When C7H6N2O8 (space group C2, monoclinic) is calculated with r2SCAN+rVV10, the electron density-of-states effective mass is 7.4 m_e, the conduction band effective density of states Nc at 300 K is 5e+20 per cm³, the energy of the next conduction band above the lowest one is 0.01 eV, the hole effective mass mp* is 2.4 m_e, the density of states effective mass of holes is 4.9 m_e and the valence-band effective DOS at 300 K is 2.7e+20 per cm³.
We ran HSE06 on NaMo6Cl13 (space group P-1, triclinic) and found that its computed Eg is 3.56 eV.
We ran r2SCAN on Cu2CdGeSe4 (space group Pmn21) and found that its electron density-of-states effective mass is 0.056 m_e, its conduction band effective density of states Nc at 300 K is 3.3e+17 per cm³, its energy of the next conduction band above the lowest one is 0.65 eV, its hole effective mass mp* is 0.75 m_e, its density of states effective mass of holes is 0.97 m_e and its valence-band effective DOS at 300 K is 2.4e+19 per cm³.
When ScFeRuSi2 (space group I-4m2, tetragonal) is calculated with r2SCAN, the number of electrons in occupied 3d states per Sc atom is 1.8, the mean energy of the filled scandium 3d states measured from the Fermi level is -2.25 eV, the number of electrons in occupied 3d states per Fe atom is 6.7, the mean energy of the filled iron 3d states measured from the Fermi level is -2.97 eV, the number of electrons in occupied 4d states per Ru atom is 7.6 and the mean energy of the filled ruthenium 4d states measured from the Fermi level is -2.93 eV.
When ScRuH3 (space group Cmc21) is calculated with HSE06, the computed direct gap Eg^dir is 1.71 eV and the computed band gap with SOC is 1.53 eV.
We ran r2SCAN+U on CrUMoO6 (space group P-31c) and found that its unsigned on-site spin magnetic moment (Cr, w/ SOC) is 2.42 μB, its unsigned on-site spin magnetic moment (U, w/ SOC) is 0.25 μB, its unsigned on-site spin magnetic moment (Mo, w/ SOC) is 1.78 μB and its net μ_spin (SOC) is 5.98 μB per formula unit.
We ran r2SCAN on Y7Al2Te2 (space group Imm2, orthorhombic) and found that its average Bader charge of Y is 1.23 e, its average Bader charge of Al is -2.58 e and its average Bader charge of Te is -1.73 e.
We ran r2SCAN on CaMg2Ni (space group Cmcm, orthorhombic) and found that its interband part of Im ε(ω) at a photon energy of 3 eV is 5.1 and its interband part of Im ε(ω) at a photon energy of 5 eV is 1.9.
We ran r2SCAN on NiRh2 (space group Immm, orthorhombic) and found that its magnetisation μ0M is 0.51 T and its P(EF) is 21 %.
We ran r2SCAN on YScFe10 (space group Pmmm, orthorhombic) and found that its D(EF) is 0.74 per eV per atom.
Experiment gives AgCd2GaSe4 (orthorhombic wurtzite superstructure) a density of 5.763 g/cm³ (calculated from lattice parameters). When AgCd2GaSe4 (space group Cm, monoclinic) is calculated with r2SCAN+rVV10, the energy above hull (E_hull) is 50 meV per atom, the atomization energy per atom is 3.03 eV atom⁻¹ and the calculated density is 5.64 g/cm^3.
We ran r2SCAN+rVV10 on C10H18BaN2O18 (space group C2/m) and found that its Bader volume averaged over Ba sites is 24.6 Å³, its Bader volume averaged over C sites is 5.3 Å³, its Bader volume averaged over O sites is 15.9 Å³, its Bader volume averaged over N sites is 12.5 Å³ and its Bader volume averaged over H sites is 2.7 Å³.